Relaxed structures from a DFT study of a Si dangling bond (backed by one Ge, one O and one Si) near the interface of HfO2/SiO2 on Si0.75Ge0.25(001) strained to Si

They can include metastable forms and reference structures, such as a clean host or a free molecule. Learned potentials proposed many of the starting structures, and made any amorphous part.

A reaction's end (Ge22H5Hf33O131Si100, net moment 1 μB), relaxed in r2SCAN:
291
Lattice="10.8885 0 0 0 10.8885 0 1.0626 -0.3853 38.1647" pbc="T T T"
O 2.808 2.756 0.087
O 8.276 8.126 0.132
Si 4.017 3.85 0.223
Si 9.444 9.258 0.198
Si 1.561 1.737 0.33
Si 1.967 7.046 0.293
Si 4.036 9.38 0.281
Si 7.172 6.969 0.4
Si 7.471 1.79 0.487
Si 9.11 3.562 0.486
Ge 2.794 0.047 1.544
Si 0.211 8.127 1.499
Si 8.484 0.04 1.635
Si 5.645 2.763 1.608
Si 3.039 5.496 1.638
Ge 5.555 8.17 1.629
Ge 8.269 5.379 1.734
Ge 10.922 2.744 1.766
Si 4.261 1.366 2.939
Ge 1.524 4.202 2.997
Si 9.774 6.78 2.962
Si 1.485 9.511 2.97
Ge 6.986 9.604 2.968
Si 6.881 4.081 3.135
Si 4.301 6.797 3.11
Si 9.732 1.283 3.176
Ge 8.368 8.151 4.347
Si 5.58 0.032 4.373
Ge 2.898 2.727 4.357
Si 8.31 2.703 4.428
Si 0.167 5.498 4.435
Si 2.877 8.19 4.37
Si 5.616 5.463 4.514
Si 0.224 10.833 4.47
Si 1.553 1.359 5.803
Si 6.941 1.358 5.755
Si 4.223 4.097 5.786
Si 9.698 4.087 5.779
Si 1.531 6.846 5.756
Si 7.006 6.822 5.823
Si 4.25 9.539 5.768
Si 9.706 9.511 5.775
Ge 8.321 -0.006 7.139
Ge 5.577 2.71 7.147
Si 2.931 0.034 7.165
Si 11.061 2.724 7.159
Ge 2.868 5.472 7.162
Si 8.374 5.463 7.171
Ge 11.033 8.14 7.173
Si 5.621 8.186 7.165
Si 9.7 1.363 8.528
Ge 6.963 4.113 8.544
Si 4.279 6.81 8.544
Ge 1.533 9.563 8.545
Si 4.255 1.364 8.586
Si 1.503 4.097 8.55
Si 9.688 6.789 8.6
Si 6.973 9.526 8.563
Si 5.654 0.022 9.931
Si 11 -0.003 9.917
Si 2.907 2.785 9.901
Si 5.591 5.46 9.947
Si 8.322 8.169 9.944
Ge 8.326 2.695 9.954
Si 11.056 5.439 9.955
Ge 2.923 8.165 9.954
Si 1.513 1.395 11.144
Si 9.666 4.107 11.3
Si 1.522 6.799 11.331
Si 6.947 6.816 11.293
Si 4.336 9.553 11.283
Si 6.963 1.338 11.395
Si 4.262 4.106 11.359
Si 9.658 9.528 11.351
Ge 2.92 0.092 12.505
Ge 11.023 2.662 12.57
Si 2.934 5.529 12.712
Ge 8.291 5.46 12.711
Ge 5.645 8.184 12.746
Si 11.057 8.169 12.69
Si 8.298 -0.038 12.788
Si 5.615 2.724 12.758
Ge 1.53 4.086 13.93
Si 1.607 9.588 13.878
Si 4.249 1.315 14.069
Si 9.729 1.295 14.06
Si 9.712 6.836 14.094
Si 6.928 4.085 14.174
Si 4.198 6.907 14.184
Ge 7 9.515 14.346
Si 2.616 2.487 15.234
Si 0.51 0.169 15.303
Si 8.644 2.917 15.314
Si 10.858 5.2 15.286
Si 3.219 8.76 15.353
Si 5.018 10.404 15.396
Si 5.795 5.76 15.454
Si 8.219 7.828 15.625
O 1.529 1.374 15.744
O 9.737 4.07 15.765
O 7.014 6.758 15.904
O 3.076 3.264 16.584
O 8.15 2.138 16.666
O 11.159 10.241 16.71
H 5.255 -0.059 16.809
O 2.446 8.645 16.829
O 5.065 5.446 16.889
O 8.861 8.07 17.124
Si 1.25 9.364 17.686
O 6.471 3.568 17.968
Si 7.852 2.727 18.146
Si 2.577 3.349 18.12
O 10.068 5.912 18.106
O 1.063 3.968 18.214
Si 5.282 4.613 18.247
Si 9.772 7.491 18.349
O 11.19 8.259 18.387
O 9.218 3.491 18.6
H 5.62 8.553 18.697
O 2.666 1.879 18.752
O 3.813 4.185 18.794
Si 10.501 4.494 18.79
O 1.938 10.259 18.84
O 7.422 1.589 19.174
H 5.476 7.072 19.306
O 5.916 5.532 19.445
O 5.274 8.041 19.438
Si 2.046 0.742 19.702
O 8.972 7.699 19.77
O 11.439 1.278 20.061
O 6.643 10.176 20.161
O 10.694 4.734 20.363
Si 7.513 0.618 20.453
O 9.104 0.294 20.599
O 2.906 0.541 21.044
Si 6.355 5.134 20.99
Si 10.374 1.038 21.229
O 7.803 4.483 21.21
Si 9.136 7.971 21.371
Hf 5.914 8.792 21.372
O 5.239 4.101 21.577
O 6.317 6.607 21.674
O 10.306 8.928 21.749
O 7.07 1.278 21.846
O 3.248 5.744 21.823
Hf 9.694 4.459 21.99
O 10.023 2.419 22.077
O 7.771 8.54 22.148
O 9.261 6.56 22.222
O 4.131 8.221 22.178
O 2.806 3.117 22.319
O 1.523 7.676 22.305
Si 3.851 4.331 22.352
O 11.006 0.258 22.5
Si 2.977 7.15 22.566
O 5.291 10.321 22.709
Hf 3.133 0.989 22.964
O 11.268 4.807 23.299
Hf 11.534 9.205 23.285
Hf 7.526 6.624 23.491
O 2.523 9.935 23.473
Hf 6.519 0.831 23.694
O 4.861 1.968 23.759
O 1.564 1.782 23.902
O 3.804 4.567 24.007
O 6.437 4.979 23.972
Hf 10.403 1.51 24.131
O 8.827 4.838 24.094
O 8.384 1.954 24.187
O 3.291 7.147 24.236
O 5.845 7.572 24.242
Hf 1.81 3.795 24.332
Hf 4.418 9.157 24.257
O 11.422 7.793 24.816
Hf 10.391 6 24.898
O 8.691 7.423 24.944
O 10.596 10.563 24.893
O 6.204 10.103 25.023
O 3.697 0.316 25.212
Hf 7.475 3.576 25.168
Hf 5.002 5.882 25.154
O 10.963 3.053 25.416
O 1.337 5.446 25.636
O 6.54 1.633 25.707
Hf 4.505 2.175 25.892
O 2.679 2.987 26.063
O 5.558 3.98 26.088
Hf 2.121 7.284 26.166
O 3.675 8.745 26.171
O 6.669 6.229 26.491
O 3.725 5.987 26.677
O 8.566 9.731 26.683
O 9.741 5.956 26.768
Hf 8.259 7.55 26.942
Hf 10.486 10.383 26.946
Hf 6.781 10.607 26.897
O 1.42 0.742 26.999
O 1.241 9.083 27.025
Hf 2.986 10.437 27.049
O 7.961 3.716 27.064
O 9.891 1.418 27.183
Hf 0.904 2.682 27.314
O 4.656 0.846 27.514
O 6.449 8.783 27.709
Hf 6.474 4.874 28.054
O 1.912 6.87 28.235
O 9.937 7.905 28.178
O 7.232 1.087 28.343
O 10.352 3.875 28.36
Hf 8.839 2.452 28.53
O 2.203 3.756 28.483
O 4.87 3.619 28.604
Hf 3.341 5.438 28.655
O 7.986 6.133 28.715
Hf 9.916 5.817 28.909
O 5.189 6.348 29.012
O 2.737 9.685 29.015
O 10.582 10.298 29.031
Hf 11.687 8.475 29.132
Hf 5.562 1.831 29.36
O 0.889 1.829 29.505
Hf 5.727 8.293 29.542
O 7.262 3.424 29.56
O 5.371 10.448 29.825
O 3.691 1.468 30.056
O 11.03 6.902 30.273
O 9.241 1.841 30.429
Hf 2.321 2.93 30.359
O 2.871 5.074 30.544
O 7.345 8.176 30.52
Hf 10.862 0.453 30.739
Hf 3.562 10.323 30.672
O 9.499 4.628 30.894
O 4.36 8.43 31.041
O 0.89 9.325 31.041
O 5.814 2.465 31.396
Hf 7.891 3.204 31.547
O 1.91 0.821 31.76
O 1.016 3.651 31.811
Si 10.538 4.467 32.112
Si 7.673 8.37 32.089
O 3.463 3.341 32.232
O 7.035 4.89 32.225
Hf 11.126 7.832 32.292
O 9.845 0.054 32.434
O 2.353 7.174 32.417
O 9.133 7.808 32.357
O 7.423 9.916 32.47
Hf 2.474 5.145 32.615
Si 4.796 2.563 32.67
O 7.771 1.669 32.788
O 11.194 5.777 32.78
O 6.461 7.553 32.903
O 3.175 9.801 32.857
O 4.226 1.081 33.049
Si 8.372 0.209 33.077
Si 2.713 0.439 33.147
O 4.685 5.905 33.094
Hf 4.016 7.914 33.109
O 9.716 3.55 33.212
Si 6.335 5.901 33.237
O 5.404 3.286 34.002
O 11.16 8.687 34.086
O 1.888 0.746 34.465
O 2.399 5.154 34.58
O 8.225 0.028 34.703
O 7.147 5.805 34.653
Si 9.938 3.4 34.871
O 3.379 7.569 34.971
O 11.466 2.852 35.21
O 8.747 2.473 35.416
O 9.598 4.88 35.416
O 9.221 7.436 35.395
O 3.448 2.511 35.484
Si 5.075 2.765 35.528
Si 10.721 8.104 35.516
Si 1.916 1.931 35.582
Si 8.45 6.027 35.608
Si 2.401 6.409 35.596
Si 7.765 1.204 35.709
O 6.153 1.531 35.667
O 11.783 6.942 35.883
O 5.41 3.761 36.781
O 10.778 9.181 36.766
O 1.819 1.245 37.048
O 2.811 5.839 37.068
O 7.835 5.955 37.112
O 8.086 0.742 37.216
H 5.752 9.57 37.241
H 10.676 3.615 37.336
O 3.983 7.898 37.972

A reaction's end (Ge22H5Hf33O131Si100, net moment 1 μB), relaxed in r2SCAN:
291
Lattice="10.8885 0 0 0 10.8885 0 1.0626 -0.3853 38.1647" pbc="T T T"
O 2.807 2.742 0.074
O 8.273 8.114 0.121
Si 4.012 3.84 0.221
Si 9.439 9.249 0.198
Si 1.558 1.725 0.322
Si 1.961 7.033 0.289
Si 4.032 9.364 0.274
Si 7.168 6.958 0.397
Si 7.466 1.779 0.483
Si 9.106 3.547 0.481
Ge 2.788 0.03 1.534
Si 0.205 8.113 1.491
Si 8.475 0.027 1.63
Si 5.639 2.748 1.602
Si 3.031 5.481 1.634
Ge 5.549 8.155 1.623
Ge 8.264 5.364 1.727
Ge 10.917 2.727 1.758
Si 4.255 1.349 2.928
Ge 1.518 4.184 2.989
Si 9.769 6.765 2.951
Si 1.478 9.494 2.961
Ge 6.98 9.588 2.961
Si 6.876 4.065 3.127
Si 4.296 6.78 3.104
Si 9.727 1.267 3.169
Ge 2.892 2.707 4.347
Ge 8.361 8.131 4.337
Si 5.572 0.014 4.362
Si 8.304 2.686 4.419
Si 0.16 5.48 4.421
Si 2.867 8.17 4.361
Si 5.608 5.443 4.507
Si 0.216 10.813 4.462
Si 6.933 1.338 5.745
Si 1.525 6.817 5.748
Si 1.548 1.338 5.792
Si 4.217 4.073 5.777
Si 9.692 4.072 5.765
Si 7 6.803 5.812
Si 4.239 9.523 5.752
Si 9.698 9.488 5.766
Ge 8.308 -0.031 7.127
Ge 5.569 2.685 7.14
Si 11.054 2.706 7.139
Si 5.604 8.165 7.143
Si 2.926 0.016 7.156
Ge 2.858 5.439 7.156
Si 8.367 5.444 7.159
Ge 11.027 8.113 7.158
Si 9.694 1.347 8.5
Si 1.499 4.055 8.548
Ge 6.957 4.091 8.53
Si 4.271 6.786 8.524
Ge 1.532 9.532 8.522
Si 6.943 9.505 8.543
Si 4.25 1.342 8.587
Si 9.68 6.766 8.588
Si 5.638 -0.004 9.938
Si 10.997 -0.023 9.871
Si 2.901 2.745 9.919
Ge 8.314 2.663 9.932
Si 5.581 5.438 9.927
Si 11.051 5.407 9.937
Ge 2.923 8.14 9.939
Si 8.293 8.149 9.91
Si 1.518 1.312 11.148
Si 9.663 4.063 11.271
Si 1.517 6.775 11.302
Si 6.935 6.79 11.271
Si 4.331 9.511 11.294
Si 9.619 9.543 11.276
Si 6.955 1.318 11.392
Si 4.26 4.098 11.357
Ge 11.025 2.605 12.528
Ge 2.902 -0.002 12.559
Si 10.992 8.165 12.563
Ge 8.273 5.419 12.662
Si 2.934 5.526 12.714
Si 8.311 -0.039 12.785
Si 5.607 2.701 12.754
Ge 5.66 8.157 12.753
Ge 1.538 4.012 13.857
Si 9.684 6.824 13.99
Si 1.508 9.416 13.993
Si 4.256 1.279 14.075
Si 9.745 1.292 14.075
Si 6.938 4.065 14.16
Si 4.205 6.912 14.206
Ge 7.036 9.492 14.341
H 1.225 8.178 14.906
Si 10.89 5.213 15.134
Si 2.613 2.458 15.222
Si 0.499 0.13 15.344
Si 8.697 2.964 15.314
Si 5.814 5.737 15.446
Si 3.333 8.796 15.438
Si 5.11 10.436 15.436
Si 8.251 7.785 15.61
O 1.544 1.331 15.731
O 9.797 4.125 15.765
O 7.051 6.714 15.886
O 0.869 6.076 16.227
O 3.032 3.27 16.57
O 8.19 2.184 16.663
H 5.391 0.034 16.818
O 11.173 10.251 16.785
O 5.094 5.383 16.872
H 1.336 5.588 16.913
O 2.553 8.746 16.909
O 8.922 8.014 17.098
Si 1.272 9.352 17.733
O 6.508 3.558 18.045
Si 2.599 3.332 18.125
Si 7.871 2.692 18.165
O 1.093 4.004 18.232
O 9.989 5.861 18.248
Si 5.321 4.63 18.274
Si 9.791 7.463 18.362
O 11.235 8.196 18.389
O 2.651 1.856 18.741
O 9.257 3.399 18.672
O 3.842 4.158 18.788
Si 10.503 4.447 18.851
O 1.899 10.232 18.939
O 7.428 1.483 19.119
O 5.924 5.563 19.453
Si 2.034 0.746 19.728
O 8.993 7.756 19.781
O 11.437 1.31 20.089
O 6.646 10.063 20.146
Si 7.511 0.539 20.416
O 10.756 4.654 20.42
O 9.109 0.256 20.605
Si 6.369 5.175 20.966
O 2.916 0.58 21.064
Si 10.362 1.032 21.238
O 7.815 4.516 21.227
Si 9.177 7.984 21.378
Hf 5.978 8.79 21.473
O 5.265 4.144 21.601
O 6.364 6.648 21.669
O 7.052 1.205 21.807
O 3.235 5.746 21.825
O 10.346 8.943 21.756
Hf 9.694 4.449 22.008
O 4.127 8.22 22.047
O 9.992 2.403 22.096
O 9.297 6.567 22.223
O 7.837 8.56 22.212
O 2.83 3.133 22.343
O 1.528 7.683 22.315
Si 3.871 4.354 22.36
O 11.017 0.268 22.511
Si 2.993 7.172 22.533
O 5.375 10.265 22.739
Hf 3.126 1.026 22.976
O 11.273 4.81 23.316
Hf 0.67 9.22 23.292
Hf 7.564 6.629 23.49
O 2.562 9.94 23.458
Hf 6.556 0.839 23.699
O 4.885 1.952 23.753
O 1.561 1.804 23.906
O 3.82 4.594 24.016
O 6.452 5 23.978
Hf 10.408 1.523 24.137
O 8.839 4.851 24.11
O 8.381 1.965 24.178
O 3.327 7.195 24.208
O 5.862 7.606 24.199
Hf 1.825 3.818 24.34
Hf 4.418 9.18 24.285
O 11.441 7.81 24.825
Hf 10.409 6.016 24.903
O 8.711 7.436 24.949
O 10.611 10.579 24.9
Hf 5.021 5.914 25.144
O 6.195 10.136 25.054
O 3.691 0.331 25.218
Hf 7.479 3.594 25.174
O 10.972 3.067 25.424
O 1.36 5.466 25.638
O 6.556 1.657 25.715
Hf 4.522 2.187 25.894
O 2.694 2.996 26.062
O 5.567 4.001 26.087
Hf 2.137 7.303 26.172
O 3.695 8.761 26.189
O 6.679 6.255 26.484
O 3.741 6.01 26.668
O 8.576 9.749 26.685
O 9.762 5.974 26.774
Hf 6.791 -0.265 26.92
Hf 8.273 7.568 26.946
O 1.428 0.757 27.006
O 1.257 9.101 27.03
Hf 10.495 10.398 26.952
O 7.973 3.739 27.066
Hf 2.993 10.458 27.064
O 9.896 1.432 27.185
Hf 0.913 2.697 27.318
O 4.668 0.864 27.515
O 6.467 8.794 27.716
Hf 6.484 4.895 28.05
O 1.925 6.887 28.233
O 9.948 7.926 28.181
O 7.243 1.109 28.354
O 10.363 3.892 28.363
Hf 8.851 2.473 28.536
O 2.214 3.77 28.478
O 4.88 3.639 28.599
Hf 3.352 5.45 28.649
O 7.995 6.153 28.709
Hf 9.926 5.832 28.913
O 5.198 6.361 29.008
O 2.743 9.704 29.026
O 10.593 10.313 29.034
Hf 11.697 8.49 29.138
Hf 5.573 1.857 29.363
O 0.895 1.845 29.502
Hf 5.736 8.303 29.546
O 7.271 3.446 29.56
O 5.385 10.461 29.819
O 3.701 1.485 30.051
O 11.043 6.912 30.272
O 9.251 1.86 30.431
Hf 2.328 2.945 30.356
O 2.882 5.087 30.536
O 7.352 8.176 30.522
Hf 10.871 0.467 30.743
Hf 3.583 10.34 30.678
O 9.505 4.646 30.89
O 4.371 8.444 31.043
O 0.886 9.337 31.046
O 5.819 2.483 31.393
Hf 7.898 3.219 31.551
O 1.917 0.833 31.754
O 1.021 3.665 31.804
Si 10.542 4.48 32.109
Si 7.677 8.377 32.091
O 3.466 3.352 32.227
O 7.038 4.905 32.219
Hf 11.13 7.844 32.298
O 9.848 0.067 32.43
O 2.357 7.187 32.413
O 9.137 7.815 32.358
O 7.428 9.925 32.459
Hf 2.479 5.159 32.611
Si 4.799 2.576 32.668
O 7.771 1.678 32.78
O 11.199 5.788 32.779
O 6.464 7.565 32.906
O 3.179 9.811 32.854
O 4.231 1.089 33.034
Si 8.373 0.218 33.071
Si 2.716 0.45 33.142
O 4.687 5.916 33.088
Hf 4.018 7.924 33.115
O 9.717 3.559 33.203
Si 6.336 5.911 33.236
O 5.405 3.295 34
O 11.16 8.697 34.088
O 1.887 0.753 34.457
O 2.402 5.158 34.572
O 7.146 5.808 34.649
O 8.224 0.032 34.694
Si 9.938 3.404 34.866
O 3.378 7.571 34.97
O 11.466 2.856 35.2
O 8.746 2.474 35.404
O 9.598 4.883 35.407
O 9.219 7.438 35.388
O 3.447 2.514 35.473
Si 5.074 2.769 35.526
Si 10.718 8.107 35.516
Si 1.915 1.935 35.577
Si 8.449 6.029 35.606
Si 2.399 6.409 35.594
Si 7.764 1.206 35.703
O 6.151 1.534 35.656
O 11.78 6.941 35.872
O 5.407 3.76 36.779
O 10.775 9.179 36.766
O 1.816 1.243 37.038
O 2.803 5.829 37.061
O 7.832 5.95 37.106
O 8.085 0.738 37.206
H 5.748 9.553 37.232
H 10.667 3.597 37.327
O 3.979 7.882 37.963

A reaction's end (Ge22H5Hf33O131Si100, net moment 1 μB), relaxed in r2SCAN:
291
Lattice="10.8885 0 0 0 10.8885 0 1.0626 -0.3853 38.1647" pbc="T T T"
O 2.828 2.773 0.077
O 8.296 8.143 0.124
Si 4.036 3.868 0.222
Si 9.463 9.276 0.199
Si 1.581 1.755 0.326
Si 1.985 7.062 0.292
Si 4.054 9.396 0.278
Si 7.192 6.986 0.399
Si 7.49 1.807 0.486
Si 9.128 3.578 0.484
Ge 2.811 0.063 1.54
Si 0.229 8.142 1.497
Si 8.5 0.056 1.633
Si 5.662 2.778 1.605
Si 3.056 5.512 1.638
Ge 5.573 8.186 1.626
Ge 8.287 5.396 1.731
Ge 0.052 2.76 1.762
Si 4.277 1.382 2.935
Ge 1.541 4.218 2.995
Si 9.791 6.796 2.959
Si 1.503 9.528 2.967
Ge 7.003 9.62 2.966
Si 6.898 4.097 3.131
Si 4.319 6.814 3.108
Si 9.75 1.3 3.172
Ge 8.385 8.166 4.346
Si 5.595 0.048 4.37
Ge 2.915 2.742 4.355
Si 8.327 2.719 4.424
Si 0.183 5.514 4.432
Si 2.894 8.207 4.366
Si 0.24 -0.04 4.467
Si 5.633 5.478 4.511
Si 1.569 1.374 5.8
Si 6.956 1.374 5.751
Si 4.24 4.112 5.783
Si 9.713 4.102 5.776
Si 7.023 6.836 5.821
Si 1.546 6.862 5.752
Si 9.722 9.526 5.773
Si 4.266 9.556 5.765
Ge 8.335 0.009 7.134
Ge 5.594 2.725 7.145
Si 2.946 0.049 7.164
Si 11.076 2.739 7.154
Ge 2.883 5.487 7.155
Si 8.388 5.478 7.17
Si 5.636 8.201 7.16
Ge 11.05 8.156 7.17
Si 9.714 1.378 8.522
Si 1.517 4.113 8.543
Ge 6.978 4.128 8.546
Si 4.292 6.826 8.537
Ge 1.549 9.576 8.544
Si 4.269 1.381 8.584
Si 9.704 6.803 8.596
Si 6.987 9.54 8.557
Si 5.666 0.033 9.926
Si 11.013 0.013 9.911
Si 2.919 2.803 9.896
Si 5.6 5.478 9.942
Si 8.337 8.183 9.938
Ge 8.344 2.708 9.952
Si 11.073 5.454 9.951
Ge 2.94 8.176 9.953
Si 1.524 1.413 11.136
Si 9.687 4.12 11.296
Si 1.54 6.809 11.332
Si 6.959 6.831 11.286
Si 9.673 9.542 11.345
Si 4.352 9.563 11.282
Si 6.977 1.348 11.386
Si 4.265 4.131 11.356
Ge 2.928 0.106 12.492
Ge 11.052 2.687 12.573
Si 5.62 2.738 12.734
Si 2.941 5.544 12.732
Ge 8.306 5.475 12.697
Ge 5.665 8.197 12.747
Si 11.07 8.179 12.681
Si 8.311 -0.029 12.782
Si 1.612 9.607 13.87
Si 4.257 1.337 14.046
Si 9.738 1.314 14.043
Ge 1.532 4.107 13.961
Si 6.935 4.09 14.144
Si 9.725 6.847 14.082
Si 4.215 6.935 14.194
Ge 7.02 9.53 14.35
Si 2.632 2.494 15.238
Si 0.509 0.189 15.292
Si 8.632 2.917 15.3
Si 10.838 5.205 15.298
Si 3.251 8.82 15.334
Si 5.832 5.763 15.437
Si 5.046 10.451 15.386
Si 8.243 7.834 15.623
O 1.544 1.376 15.737
O 9.704 4.078 15.762
O 7.053 6.747 15.887
O 8.139 2.13 16.649
O 3.13 3.214 16.602
O 11.142 10.274 16.71
H 5.271 0.002 16.793
H 3.365 5.844 16.801
O 2.401 5.938 16.807
O 2.472 8.734 16.827
O 5.119 5.41 16.881
H 2.243 6.829 17.14
O 8.899 8.05 17.122
Si 1.244 9.414 17.68
O 6.464 3.52 18.011
Si 7.847 2.683 18.142
Si 2.599 3.364 18.123
O 10.094 5.883 18.122
O 1.042 3.865 18.224
Si 5.323 4.622 18.283
Si 9.809 7.467 18.34
O 11.236 8.238 18.343
O 9.204 3.457 18.619
O 2.715 1.902 18.793
O 3.833 4.211 18.799
Si 10.506 4.446 18.784
O 1.915 10.287 18.858
O 7.436 1.492 19.13
O 5.976 5.54 19.445
Si 2.06 0.77 19.714
O 9.039 7.693 19.779
O 0.564 1.305 20.077
O 6.667 10.058 20.145
Si 7.529 0.536 20.416
O 10.714 4.701 20.358
O 9.128 0.254 20.593
Si 6.392 5.168 20.969
O 2.915 0.545 21.062
Si 10.381 1.03 21.228
O 7.835 4.516 21.254
Si 9.214 7.969 21.373
Hf 6.002 8.787 21.478
O 5.283 4.139 21.593
O 6.381 6.645 21.663
O 10.379 8.941 21.727
O 7.076 1.196 21.811
O 3.254 5.742 21.821
Hf 9.728 4.453 21.984
O 4.146 8.217 22.033
O 10.019 2.407 22.08
O 9.338 6.566 22.238
O 7.87 8.548 22.196
O 2.852 3.125 22.333
O 1.549 7.679 22.311
Si 3.889 4.349 22.352
O 11.026 0.265 22.506
Si 3.014 7.17 22.526
O 5.393 10.263 22.739
Hf 3.146 1.018 22.966
O 11.298 4.804 23.301
Hf 0.69 9.219 23.281
Hf 7.588 6.62 23.483
O 2.58 9.935 23.458
Hf 6.576 0.837 23.7
O 4.905 1.949 23.748
O 1.582 1.799 23.897
O 3.84 4.588 24.009
O 6.471 4.997 23.974
Hf 10.428 1.524 24.129
O 8.862 4.849 24.108
O 8.402 1.964 24.173
O 3.35 7.194 24.202
O 5.884 7.605 24.187
Hf 1.845 3.814 24.333
Hf 4.438 9.178 24.285
O 11.46 7.813 24.817
Hf 10.429 6.017 24.891
O 8.727 7.437 24.942
O 10.632 10.582 24.896
Hf 5.041 5.913 25.138
O 6.215 10.134 25.054
O 3.712 0.329 25.213
Hf 7.502 3.595 25.169
O 10.996 3.066 25.418
O 1.38 5.467 25.625
O 6.578 1.657 25.712
Hf 4.542 2.189 25.886
O 2.715 2.996 26.058
O 5.588 4.002 26.084
Hf 2.155 7.303 26.166
O 3.714 8.76 26.187
O 6.696 6.261 26.479
O 3.759 6.011 26.663
O 8.596 9.754 26.681
O 9.787 5.982 26.765
Hf 6.813 -0.26 26.919
Hf 8.295 7.572 26.939
Hf 10.516 10.403 26.949
O 1.449 0.761 27.005
O 1.277 9.105 27.025
O 7.994 3.744 27.061
Hf 3.014 10.46 27.06
O 9.918 1.437 27.186
Hf 0.934 2.701 27.315
O 4.687 0.871 27.511
O 6.488 8.8 27.715
Hf 6.505 4.901 28.045
O 1.942 6.889 28.227
O 9.97 7.933 28.174
O 7.263 1.117 28.352
O 10.385 3.899 28.358
Hf 8.872 2.48 28.533
O 2.236 3.775 28.475
O 4.901 3.649 28.601
Hf 3.374 5.456 28.647
O 8.019 6.159 28.702
Hf 9.95 5.84 28.906
O 5.22 6.37 29.004
O 2.765 9.708 29.022
O 10.614 10.32 29.032
Hf 0.83 8.497 29.134
Hf 5.593 1.865 29.361
O 0.917 1.853 29.501
Hf 5.758 8.311 29.545
O 7.293 3.455 29.557
O 5.404 10.469 29.817
O 3.722 1.493 30.051
O 11.063 6.923 30.269
O 9.272 1.868 30.428
Hf 2.349 2.954 30.356
O 2.9 5.097 30.534
O 7.374 8.188 30.521
Hf 10.892 0.476 30.741
Hf 3.6 10.348 30.675
O 9.528 4.656 30.887
O 4.393 8.454 31.042
O 0.913 9.348 31.043
O 5.841 2.494 31.392
Hf 7.921 3.231 31.548
O 1.939 0.844 31.754
O 1.044 3.676 31.804
Si 10.565 4.492 32.107
Si 7.701 8.39 32.091
O 3.49 3.365 32.226
O 7.062 4.917 32.22
Hf 11.154 7.856 32.297
O 9.871 0.079 32.431
O 2.381 7.199 32.413
O 9.161 7.828 32.357
O 7.452 9.938 32.462
Hf 2.502 5.171 32.612
Si 4.822 2.589 32.668
O 7.795 1.691 32.779
O 11.223 5.8 32.776
O 6.487 7.577 32.906
O 3.203 9.825 32.853
O 4.254 1.103 33.038
Si 8.396 0.232 33.073
Si 2.74 0.463 33.143
O 4.711 5.929 33.089
Hf 4.042 7.937 33.114
O 9.74 3.574 33.203
Si 6.361 5.924 33.237
O 5.429 3.31 33.999
O 11.184 8.712 34.086
O 1.912 0.769 34.459
O 2.425 5.176 34.574
O 8.247 0.05 34.697
O 7.17 5.824 34.65
Si 9.961 3.422 34.866
O 3.402 7.589 34.97
O 11.49 2.873 35.2
O 8.769 2.493 35.404
O 9.622 4.901 35.408
O 9.243 7.457 35.389
O 3.471 2.533 35.474
Si 5.098 2.787 35.526
Si 10.742 8.126 35.516
Si 1.939 1.953 35.578
Si 8.473 6.048 35.607
Si 2.423 6.428 35.595
Si 7.788 1.226 35.705
O 6.175 1.553 35.658
O 11.804 6.96 35.873
O 5.431 3.782 36.778
O 10.801 9.2 36.765
O 1.84 1.266 37.041
O 2.829 5.855 37.065
O 7.858 5.973 37.108
O 8.109 0.763 37.209
H 5.768 9.584 37.236
H 10.689 3.627 37.33
O 4.001 7.913 37.967
